Calculated properties

We ran HSE on rhodium replacing zirconium in monoclinic zirconium(IV) oxide (No. 14) (net magnetization 1 μB (q = -4), 0 μB (q = -5), metastable geometry for q = -5) (remark: one charge is never the lowest (negative U); it has rearranged away from the named sites; a lower electronic state was found; one vibration describes it poorly; such barriers missed their lab check, and real ones can be far lower) and found that its classical capture barrier from the configuration-coordinate curves (electron capture at charge -4) is 0.41 eV and its Marcus capture barrier (electron capture at charge -4) is 0.27 eV.
We ran r²SCAN+rVV10//rev-vdW-DF2 on the reaction CH2C(O)O* → CH2* + CO2* on Mo(111) (remark: the same calculation in rev-vdW-DF2 missed its lab check) and found that its activation barrier from the adsorbed reactant is 1.29 eV.
When the reaction C3H8(g) → CH(CH3)2* + H* (dissociative adsorption) at two neighbouring atoms of a step's edge (bare Si and bare Si) on otherwise H-covered 4H-SiC(000-1) with bilayer steps (2.62 nm² cell) is calculated with rev-vdW-DF2//r²SCAN+rVV10 (remark: r2SCAN+rVV10 missed its lab check on barriers; a spin crossing wasn't calculated; a structure isn't fully relaxed; its electronic state is in doubt), the activation barrier (from the adsorbed state) is 0.77 eV, the transition-state energy (relative to the separated reactants) is 0.46 eV and the overall barrier (largest rise from any state to a later one) is 0.77 eV.
When the breaking of the Ge-O bond in a cluster model of SiGe oxide, Ge(OH)3-OSi(OH)3, on reaction with H3PO4 in the aqueous phase (microsolvated by 3 extra waters, 1 mol/L etchant, associative route) is calculated with PBE0-D3(BJ)/SMD//B3LYP-D4 (remark: this method missed its lab check; the change with temperature is unreliable), the log10 of the Eyring rate per bond in s⁻¹ (80 °C, 1 mol/L of etchant) is 5.4 and the log10 of the Eyring rate per bond in s⁻¹ (160 °C, 1 mol/L of etchant) is 4.5.
We ran r²SCAN ΔSCF on r²SCAN+rVV10 geometries on a Ru atom (bonded to 7 C, and to 3 Rh of the surface) of intact adsorbed Ru(EtCp)2 on uncovered (111) face of rhodium (coverage = 1.01/nm2) (remark: its lab check passed, but had no case like this; partly dissociated, with a bond stretched by over 18%; its calibration, in a metal, may not carry over; less sure for a transition metal in a compound) and found that its core-level Ru 3d5/2 binding energy (from the Fermi level, calibrated to one measured line) is 279.88 eV.
We ran PBEsol ΔSCF on r²SCAN+rVV10 geometries on a surface O atom (bonded to 3 Hf, and to Hf of the adsorbate; 1.4 Å below the adsorbate-free surface's top heavy atom) beside the adsorbed product of the step O-H* + O-Hf(C5H5)(NMe2)2* → (O)2Hf(C5H5)(NMe2)* + HNMe2 (earlier: HfCp(NMe2)3 binds at O-H and loses NMe2 as HNMe2) on hydroxylated m-HfO2(-111) slab with 2.3 singly coordinated and 2.3 bridge-bonded OH groups per nm² of surface (coverage = 0.76/nm2) (remark: its lab check passed, but had no case like this; the product may have lower forms) and found that its core-level O 1s binding energy (from the vacuum level of the adsorbate-free surface, calibrated to one measured line) is 535.44 eV and its core-level O 1s binding-energy shift (relative to the substrate's own line) is 0.10 eV.
We ran r²SCAN ΔSCF on r²SCAN+rVV10 geometries on a surface Si atom (bonded to N and 3 Si; 1.7 Å below the surface's top heavy atom; one of 4 alike) of Si(100)-(2×1) with every dimer capped by one NH2 and one H, the NH2 groups aligned on one side of the row and found that its core-level Si 2p3/2 binding energy (from the vacuum level, calibrated to one measured line) is 103.94 eV, its core-level Si 2p3/2 binding-energy shift (relative to the substrate's own line) is 0.69 eV, its initial-state part of the Si 2p3/2 shift (relative to the substrate's own line) is 0.36 eV and its final-state (screening) part of the Si 2p3/2 shift (relative to the substrate's own line) is 0.33 eV.
We ran r²SCAN+rVV10 on the reaction Hf(NEtMe)4 → C12H31HfN4* + H* (by C-H scission; Hf(NEtMe)4 = tetrakis(ethylmethylamido)hafnium) at a full inhibitor layer of 3-hexyne (bound by hexyne → C6H9* + ½ H2; 3.4 per nm²), less one molecule per cell, on clean (110) facet of W (1.48 nm² supercell) and found that its Bader charge of the reacting W atom at the transition state is 0.20 e, its Bader charge of the reacting C atom at the transition state is -0.30 e and its Bader charge of the reacting H atom at the transition state is -0.23 e.
When the gas-phase reaction CH2C(OH)CHCO → CH2CCCO + H2O is calculated with ωB97M(2)//PBE0-D3(BJ) (remark: the same calculation in ωB97M-V missed its lab check on main-group barriers), the activation enthalpy at 298 K (one step) is 269.2 kJ/mol.
We ran r²SCAN-D4/SMD//B3LYP-D4 with no outer waters and a literature proton hydration energy on the dissociation of [CrO2(O2)(OH)]⁻ into [CrO3(O2)]²⁻ and H⁺ in water (ligand, in any protonation state: peroxide) (remark: the same calculation in ωB97M-V/SMD missed its lab check; the method's mean absolute error on like measurements is 4.0 log units) and found that its pKa at 25 °C is 14.5.
When the reaction MoCl5 → MoCl4* + Cl* at a full inhibitor layer of acetic acid (bound by AcOH + OH* → C2H3O2* + H2O; 4.1 per nm²) on a-TiO2 with a surface OH coverage of 4.1 per nm² (A = 1.46 nm², P = 10 Pa) is calculated with transition-state theory on HSE06-D3(BJ)//r²SCAN+rVV10 (remark: not checked against measurements; one patch of a glass that a learned potential made; the product can fall back, so it assumes a further step that takes 1 s; with estimated vibrations), the log10 of the net rate per site in s⁻¹, ignoring competing reactions (250 °C) is -8.7, the log10 of the net rate per site in s⁻¹, ignoring competing reactions (400 °C) is -9.9 and the log10 of the net rate per site in s⁻¹, ignoring competing reactions (550 °C) is -10.6.
We ran ωB97X-D3(BJ) on gaseous MoCl4⁻ (quartet, anion of: molybdenum tetrachloride) and found that its Mo-Cl distance (center to ligand) is 2.333 Å, its smallest Cl-Mo-Cl angle is 92 degrees and its largest Cl-Mo-Cl angle is 119 degrees.